Calculated properties

Cd5HgSTe5 [P3m1] was studied in HSE06, where its calculated smallest direct gap equals 0.854 eV.
Within MGGAC, Mg₂Cd₃ZnTe₆ [C222] is found to have a calculated smallest direct gap of 2.699 eV.